Within r²SCAN, herderite (BeCaFO4P) (at 300 K) is found to have an intragranular κ_lat along the a axis (grain size 100 nm) of 2.4 W/(m K), a single-grain lattice thermal conductivity κl (b axis, 100 nm grain) of 3.4 W/(m K) and a grain-interior phonon thermal conductivity parallel to c at 100 nm grain size of 3.7 W/(m K).
rhombohedral O3TiV (R-3) (at 300 K) was studied in r2SCAN+U, where its intragranular κ_lat along the a axis (grain size 100 nm) equals 8.6 W/(m K), its single-grain lattice thermal conductivity κl (b axis, 100 nm grain) equals 8.6 W/(m K) and its grain-interior phonon thermal conductivity parallel to c at 100 nm grain size equals 10 W/(m K).
LiNbO3-type MnO3Sn (at 600 K) was studied in r2SCAN+U, where its intragranular κ_lat along the a axis (grain size 100 nm) equals 3.6 W/(m K), its single-grain lattice thermal conductivity κl (b axis, 100 nm grain) equals 3.6 W/(m K) and its grain-interior phonon thermal conductivity parallel to c at 100 nm grain size equals 3.6 W/(m K).
Within r²SCAN, monoclinic CdS3Zn2 (Cc) (at 300 K) is found to have an intragranular κ_lat along the a axis (grain size 100 nm) of 4.2 W/(m K), a single-grain lattice thermal conductivity κl (b axis, 100 nm grain) of 3.6 W/(m K) and a grain-interior phonon thermal conductivity parallel to c at 100 nm grain size of 4.1 W/(m K).
Within r²SCAN, monoclinic GeS2Sr (Pm) (at 600 K) is found to have an intragranular κ_lat along the a axis (grain size 100 nm) of 1.0 W/(m K), a single-grain lattice thermal conductivity κl (b axis, 100 nm grain) of 1.4 W/(m K) and a grain-interior phonon thermal conductivity parallel to c at 100 nm grain size of 1.1 W/(m K).
Within r2SCAN+rVV10, Cs2SnSe3 (C2/m) (at 300 K) is found to have an intragranular κ_lat along the a axis (grain size 100 nm) of 0.25 W/(m K), a single-grain lattice thermal conductivity κl (b axis, 100 nm grain) of 0.44 W/(m K) and a grain-interior phonon thermal conductivity parallel to c at 100 nm grain size of 0.24 W/(m K).
monoclinic AsO5ScSr (C2/c) (at 600 K) was studied in r²SCAN, where its intragranular κ_lat along the a axis (grain size 100 nm) equals 1.6 W/(m K), its single-grain lattice thermal conductivity κl (b axis, 100 nm grain) equals 1.5 W/(m K) and its grain-interior phonon thermal conductivity parallel to c at 100 nm grain size equals 1.7 W/(m K).
Within r2SCAN+rVV10, orthorhombic Ag3CsGd2Se5 (Cmcm) (at 300 K) is found to have an intragranular κ_lat along the a axis (grain size 100 nm) of 1.0 W/(m K), a single-grain lattice thermal conductivity κl (b axis, 100 nm grain) of 0.53 W/(m K) and a grain-interior phonon thermal conductivity parallel to c at 100 nm grain size of 0.68 W/(m K).
Within r²SCAN, orthorhombic AlInO3 (Pnma) (at 600 K) is found to have an intragranular κ_lat along the a axis (grain size 100 nm) of 3.0 W/(m K), a single-grain lattice thermal conductivity κl (b axis, 100 nm grain) of 2.9 W/(m K) and a grain-interior phonon thermal conductivity parallel to c at 100 nm grain size of 3.0 W/(m K).
Within r²SCAN, rhombohedral AsCdGaS (R3m) (at 600 K) is found to have an intragranular κ_lat along the a axis (grain size 100 nm) of 4.0 W/(m K), a single-grain lattice thermal conductivity κl (b axis, 100 nm grain) of 4.0 W/(m K) and a grain-interior phonon thermal conductivity parallel to c at 100 nm grain size of 2.7 W/(m K).
CaMgTe2 (R-3m) (at 300 K) was studied in r2SCAN+rVV10, where its intragranular κ_lat along the a axis (grain size 100 nm) equals 2.5 W/(m K), its single-grain lattice thermal conductivity κl (b axis, 100 nm grain) equals 2.5 W/(m K) and its grain-interior phonon thermal conductivity parallel to c at 100 nm grain size equals 2.7 W/(m K).
rhombohedral Cr8GaS16Zn3 (R3m) (at 600 K) was studied in r²SCAN (remark: metallic, and in good metals electrons carry most of the heat; the lattice part leaves out scattering by electrons, so may be too high), where its intragranular κ_lat along the a axis (grain size 100 nm) equals 4.6 W/(m K), its single-grain lattice thermal conductivity κl (b axis, 100 nm grain) equals 4.6 W/(m K) and its grain-interior phonon thermal conductivity parallel to c at 100 nm grain size equals 4.8 W/(m K).
Within r2SCAN+U, triclinic Bi2FeO8Pd3 (P-1) (at 600 K) (remark: metallic, and in good metals electrons carry most of the heat; the lattice part leaves out scattering by electrons, so may be too high) is found to have an intragranular κ_lat along the a axis (grain size 100 nm) of 1.5 W/(m K), a single-grain lattice thermal conductivity κl (b axis, 100 nm grain) of 2.1 W/(m K) and a grain-interior phonon thermal conductivity parallel to c at 100 nm grain size of 1.9 W/(m K).
monoclinic Mg5NiO6 (C2/m) (at 300 K) was studied in r2SCAN+U, where its intragranular κ_lat along the a axis (grain size 100 nm) equals 14 W/(m K), its single-grain lattice thermal conductivity κl (b axis, 100 nm grain) equals 13 W/(m K) and its grain-interior phonon thermal conductivity parallel to c at 100 nm grain size equals 14 W/(m K).
Within r2SCAN+rVV10, trigonal Bi2Mg2Sr (P-3m1) (at 300 K) is found to have an intragranular κ_lat along the a axis (grain size 100 nm) of 3.7 W/(m K), a single-grain lattice thermal conductivity κl (b axis, 100 nm grain) of 3.7 W/(m K) and a grain-interior phonon thermal conductivity parallel to c at 100 nm grain size of 3.4 W/(m K).
triclinic Ge2Na2O7Zr (P-1) (at 300 K) was studied in r²SCAN, where its intragranular κ_lat along the a axis (grain size 100 nm) equals 1.7 W/(m K), its single-grain lattice thermal conductivity κl (b axis, 100 nm grain) equals 1.4 W/(m K) and its grain-interior phonon thermal conductivity parallel to c at 100 nm grain size equals 1.6 W/(m K).
orthorhombic Ba2GdInSe5 (Cmc2_1) (at 600 K) was studied in r2SCAN+rVV10, where its intragranular κ_lat along the a axis (grain size 100 nm) equals 1.3 W/(m K), its single-grain lattice thermal conductivity κl (b axis, 100 nm grain) equals 0.47 W/(m K) and its grain-interior phonon thermal conductivity parallel to c at 100 nm grain size equals 0.57 W/(m K).
CaAgP (Pnma) (at 600 K) was studied in r²SCAN, where its intragranular κ_lat along the a axis (grain size 100 nm) equals 0.81 W/(m K), its single-grain lattice thermal conductivity κl (b axis, 100 nm grain) equals 0.89 W/(m K) and its grain-interior phonon thermal conductivity parallel to c at 100 nm grain size equals 0.64 W/(m K).
tetragonal F6Mg2Ni (P4_2/mnm) (at 300 K) was studied in r2SCAN+U, where its intragranular κ_lat along the a axis (grain size 100 nm) equals 9.5 W/(m K), its single-grain lattice thermal conductivity κl (b axis, 100 nm grain) equals 9.5 W/(m K) and its grain-interior phonon thermal conductivity parallel to c at 100 nm grain size equals 12 W/(m K).
Within r2SCAN+rVV10, rhombohedral MgSn4Te5 (R-3m) (at 300 K) (remark: These force constants put the top of the spectrum at 202 cm⁻¹, where frozen waves give 222, so the fit is doubtful) is found to have an intragranular κ_lat along the a axis (grain size 100 nm) of 0.94 W/(m K), a single-grain lattice thermal conductivity κl (b axis, 100 nm grain) of 0.94 W/(m K) and a grain-interior phonon thermal conductivity parallel to c at 100 nm grain size of 0.86 W/(m K).
Within r2SCAN+U, BiFeSbO6 (P-3) (at 600 K) is found to have an intragranular κ_lat along the a axis (grain size 100 nm) of 2.4 W/(m K), a single-grain lattice thermal conductivity κl (b axis, 100 nm grain) of 2.4 W/(m K) and a grain-interior phonon thermal conductivity parallel to c at 100 nm grain size of 2.0 W/(m K).
Within r²SCAN, orthorhombic CeCuH4 (Ama2) (at 300 K) (remark: metallic, and in good metals electrons carry most of the heat; the lattice part leaves out scattering by electrons, so may be too high) is found to have an intragranular κ_lat along the a axis (grain size 100 nm) of 6.6 W/(m K), a single-grain lattice thermal conductivity κl (b axis, 100 nm grain) of 6.5 W/(m K) and a grain-interior phonon thermal conductivity parallel to c at 100 nm grain size of 7.0 W/(m K).
perovskite NaO3Os (at 300 K) was studied in r²SCAN, where its intragranular κ_lat along the a axis (grain size 100 nm) equals 7.0 W/(m K), its single-grain lattice thermal conductivity κl (b axis, 100 nm grain) equals 6.8 W/(m K) and its grain-interior phonon thermal conductivity parallel to c at 100 nm grain size equals 6.9 W/(m K).
rhombohedral B2BaO6Pt (R-3) (at 300 K) was studied in r²SCAN, where its intragranular κ_lat along the a axis (grain size 100 nm) equals 5.5 W/(m K), its single-grain lattice thermal conductivity κl (b axis, 100 nm grain) equals 5.5 W/(m K) and its grain-interior phonon thermal conductivity parallel to c at 100 nm grain size equals 2.7 W/(m K).